Calculated properties

At the r2SCAN+rVV10 level, orthorhombic SrNiIn (space group Pnma) shows an E_f of -0.26 eV atom⁻¹.